low-density non-crystalline InGaZnO4 (mass density 5.53 g/cm³), O atom (bonded to 3 In and 1 Ga at 1.84 to 2.61 Å), defect-free, quenched sample 5
functional: LAK on r2SCAN geometries
remark: such values missed their lab check; a learned potential made the glass
quadrupole coupling C_Q of ¹⁷O: 3.27 MHz

N on O's site in amorphous Ga-Zn oxide (Ga:Zn = 1:5), at an O site originally bonded to Zn at 1.85 Å, Zn at 1.94 Å, Zn at 2.02 Å, Zn at 2.44 Å
functional: HISS
remark: a learned potential made the glass; not checked against measurements, and a related check on crystals missed; a single hole may be bound too weakly; one site in one model; includes a lasting rearrangement of the glass
transition level below conduction band (+1/0): 1.36 eV
transition level below conduction band (0/-1): 1.08 eV
transition level above valence band (+1/0): 2.09 eV
transition level above valence band (0/-1): 2.36 eV

BCl3 adsorption on diamond(100)-(2 × 1) with both dimer atoms each bearing one H, coverage 0.99 per nm², intact
functional: r2SCAN+rVV10
shortest nonbonded distance from adsorbate Cl to surface H: 2.92 Å
largest change in B-Cl bond length on adsorption: 0.003 Å

GaCl2(OH2) + Cl channel of gas-phase GaCl3(OH2) dissociation
functional: CCSD(T)//ωB97X-D3(BJ)
remark: not checked against measurements
bond dissociation energy at 0 K: 4.38 eV